{"compound": "TiZrN₂", "space_group": "R-3m", "method": "isotropic Eliashberg theory in PBEsol", "superconducting temperature by isotropic Eliashberg theory [K]": 9.0}
{"compound": "antiperovskite InSc₃B", "space_group": "Pm-3m", "method": "isotropic Eliashberg theory in PBEsol", "superconducting temperature by isotropic Eliashberg theory [K]": 5.4}
{"compound": "Th3ScPb3Bi", "space_group": "R3m", "method": "isotropic Eliashberg theory in PBEsol", "superconducting temperature by isotropic Eliashberg theory [K]": 0.0}
{"compound": "Ga₂Li", "space_group": "P6₃/mmc", "method": "isotropic Eliashberg theory in PBEsol", "superconducting temperature by isotropic Eliashberg theory [K]": 3.3}
{"compound": "PaAsO", "space_group": "P4/nmm", "method": "isotropic Eliashberg theory in PBEsol", "superconducting temperature by isotropic Eliashberg theory [K]": 0.0}
{"compound": "BiRuZr", "space_group": "F-43m", "method": "isotropic Eliashberg theory in PBEsol", "superconducting temperature by isotropic Eliashberg theory [K]": 4.9}
{"compound": "Pd₂YCa", "space_group": "Fm-3m", "method": "isotropic Eliashberg theory in PBEsol", "superconducting temperature by isotropic Eliashberg theory [K]": 0.0}
{"compound": "Y2C2HCl", "space_group": "Cm", "method": "isotropic Eliashberg theory in r2SCAN", "superconducting temperature by isotropic Eliashberg theory [K]": 9.4}
{"compound": "Tc₃ReZr₂", "space_group": "Cmcm", "method": "isotropic Eliashberg theory in r2SCAN", "superconducting temperature by isotropic Eliashberg theory [K]": 10.6}
{"compound": "BiPb₃", "space_group": "Cmcm", "method": "isotropic Eliashberg theory in PBEsol", "superconducting temperature by isotropic Eliashberg theory [K]": 5.0, "observed": "Pb0.75Bi0.25 (alloy, amorphous): superconducting temperature 6.9 K (film)"}
{"compound": "Th₂Ac", "space_group": "I4/mmm", "method": "isotropic Eliashberg theory in PBEsol", "superconducting temperature by isotropic Eliashberg theory [K]": 5.9}
{"compound": "KGa2", "space_group": "Imma", "method": "isotropic Eliashberg theory in PBEsol", "superconducting temperature by isotropic Eliashberg theory [K]": 7.2}
{"compound": "CuSn3As4", "space_group": "P-43m", "method": "isotropic Eliashberg theory in r2SCAN", "superconducting temperature by isotropic Eliashberg theory [K]": 2.1}
{"compound": "Ru₂CaSi₂", "space_group": "I4/mmm", "method": "isotropic Eliashberg theory in r2SCAN", "superconducting temperature by isotropic Eliashberg theory [K]": 0.0}
{"compound": "NaZr2Se3", "space_group": "P-6m2", "method": "isotropic Eliashberg theory in PBEsol", "superconducting temperature by isotropic Eliashberg theory [K]": 0.8}
{"compound": "Ru₄La₂BP₃", "space_group": "P4mm", "method": "isotropic Eliashberg theory in r2SCAN", "superconducting temperature by isotropic Eliashberg theory [K]": 1.3}
{"compound": "Hf₃ScBN₃", "space_group": "Pm-3m", "method": "isotropic Eliashberg theory in PBEsol", "superconducting temperature by isotropic Eliashberg theory [K]": 0.0}
{"compound": "Au₂Ba₃", "space_group": "P4/mbm", "method": "isotropic Eliashberg theory in PBEsol", "superconducting temperature by isotropic Eliashberg theory [K]": 0.0}
{"compound": "Nb₂GeB₂", "space_group": "P-6m2", "method": "isotropic Eliashberg theory in PBEsol", "superconducting temperature by isotropic Eliashberg theory [K]": 0.2}
{"compound": "Hf2TcH", "space_group": "I-4m2", "method": "isotropic Eliashberg theory in PBEsol", "superconducting temperature by isotropic Eliashberg theory [K]": 0.8}
{"compound": "Ba₂RbO", "space_group": "Cmme", "method": "isotropic Eliashberg theory in PBEsol", "superconducting temperature by isotropic Eliashberg theory [K]": 0.0}
{"compound": "Be₄Cu₃Pt", "space_group": "Im-3m", "method": "isotropic Eliashberg theory in PBEsol", "superconducting temperature by isotropic Eliashberg theory [K]": 2.7}
{"compound": "MoTi₂", "space_group": "P-3m1", "method": "isotropic Eliashberg theory in PBEsol", "superconducting temperature by isotropic Eliashberg theory [K]": 9.5}
{"compound": "TcLaSi", "space_group": "P4/nmm", "method": "isotropic Eliashberg theory in PBEsol", "superconducting temperature by isotropic Eliashberg theory [K]": 0.5}
{"compound": "RuLaGe", "space_group": "P4/nmm", "method": "isotropic Eliashberg theory in PBEsol", "superconducting temperature by isotropic Eliashberg theory [K]": 0.8}
{"compound": "TiZnAl", "space_group": "Cmmm", "method": "isotropic Eliashberg theory in PBEsol", "superconducting temperature by isotropic Eliashberg theory [K]": 0.0}
{"compound": "CuS₂ (copper disulphide)", "space_group": "R-3m", "method": "isotropic Eliashberg theory in PBEsol", "superconducting temperature by isotropic Eliashberg theory [K]": 0.6, "observed": "CuS2 (pyrite, Pa-3): superconducting temperature 1.51 K"}
{"compound": "ScWC2", "space_group": "P63/mmc", "method": "isotropic Eliashberg theory in PBEsol", "superconducting temperature by isotropic Eliashberg theory [K]": 34.1}
{"compound": "Al₇Ca₃Li₂", "space_group": "R-3m", "method": "isotropic Eliashberg theory in PBEsol", "superconducting temperature by isotropic Eliashberg theory [K]": 0.0}
{"compound": "ZnPtLa₄", "space_group": "Pmn2₁", "method": "isotropic Eliashberg theory in r2SCAN", "superconducting temperature by isotropic Eliashberg theory [K]": 4.8}
{"compound": "Zr2Ge2SbTe", "space_group": "P4mm", "method": "isotropic Eliashberg theory in PBEsol", "superconducting temperature by isotropic Eliashberg theory [K]": 0.0}
{"compound": "Nb₂Zr", "space_group": "I4/mmm", "method": "isotropic Eliashberg theory in PBEsol", "superconducting temperature by isotropic Eliashberg theory [K]": 15.6, "observed": "Nb2Zr (Im-3m): superconducting temperature 10.8 K"}